LaIrAl3 (space group I4mm)
functional: r2SCAN+D3(BJ)
enthalpy of formation: -0.73 eV/atom

Mn3CrCo4Ge4 (space group C2/m)
functional: r²SCAN
enthalpy of formation: -0.17 eV/atom

Be2SiGePSbAs2 (space group P1)
functional: SOGGA11
remark: doubtful: it includes the strain energy of another functional's geometry
enthalpy of formation: -0.15 eV/atom

Be2Zn3SSe4 (space group I-4m2)
functional: GGA-PBEsol
enthalpy of formation: -0.73 eV/atom

ordered Zn0.5Hg0.5Se0.125S0.125Te0.75 (space group Cm)
functional: SCAN+rVV10
remark: doubtful: it includes the strain energy of another functional's geometry
enthalpy of formation: -0.28 eV/atom

AuGaTe3 (space group P-1)
functional: PET-OMat-S (machine-learned potential)
enthalpy of formation: -0.17 eV/atom

Ca2Mg4Zn (space group R-3m)
functional: PET-MAD-S 1.6 (machine-learned potential)
enthalpy of formation: -0.06 eV/atom

LuScTa2O8 (space group P2)
functional: LDA
remark: doubtful: it includes the strain energy of another functional's geometry
enthalpy of formation: -3.56 eV/atom

Zr5NbC5 (space group C2/m)
functional: MACE-MPA-0 (machine-learned potential)
enthalpy of formation: -0.79 eV/atom

YCu4Ga6 (space group P-6m2)
functional: vdW-DF-cx
remark: doubtful: it includes the strain energy of another functional's geometry
enthalpy of formation: -0.21 eV/atom

Ba2SrSnO (space group P4/mmm)
functional: r²SCAN
enthalpy of formation: -1.64 eV/atom

Li4SnPbS4Se2 (space group Cm)
functional: PBEsol+D3
remark: doubtful: it includes the strain energy of another functional's geometry
enthalpy of formation: -0.85 eV/atom

VWAl (space group P3m1)
functional: MACE-MPA-0 (machine-learned potential)
enthalpy of formation: -0.11 eV/atom

Ta6WC7 (space group C2/m)
functional: r²SCAN
enthalpy of formation: -0.60 eV/atom

ordered Zn0.5Cd0.3Hg0.2Se0.2Te0.8 (space group Pm)
functional: r²SCAN
remark: doubtful: it includes the strain energy of another functional's geometry
enthalpy of formation: -0.50 eV/atom

YLuGe2O7 (space group C2)
functional: LDA
remark: doubtful: it includes the strain energy of another functional's geometry
enthalpy of formation: -2.89 eV/atom

Cu6BiSbTe8 (space group Amm2)
functional: MACE-MPA-0 (machine-learned potential)
enthalpy of formation: -0.08 eV/atom

Mo3Zn2N (space group P4_132)
functional: LDA
remark: doubtful: it includes the strain energy of another functional's geometry
enthalpy of formation: -0.34 eV/atom

Ba4PBiO (space group I4mm)
functional: HSE06
remark: doubtful: it includes the strain energy of another functional's geometry
enthalpy of formation: -1.59 eV/atom

BaCuSn3 (space group I4mm)
functional: vdW-DF2
remark: doubtful: it includes the strain energy of another functional's geometry
enthalpy of formation: -0.21 eV/atom

ordered In0.75Al0.25Sb (space group C2/m)
functional: r²SCAN
enthalpy of formation: -0.03 eV/atom

CsK2Cl3 (space group Immm)
functional: GGA-PBEsol
enthalpy of formation: -1.99 eV/atom

Ag6Al (space group C2/m)
functional: vdW-DF2
remark: doubtful: it includes the strain energy of another functional's geometry
enthalpy of formation: 0.10 eV/atom

silicon diselenide (SiSe2) (space group P2_1/c)
functional: LDA
remark: doubtful: it includes the strain energy of another functional's geometry
enthalpy of formation: -0.38 eV/atom
measured: SiSe2 (phase not stated): formation enthalpy -177.6 kJ/mol (single crystal, 298.15 K, fluorine combustion calorimetry)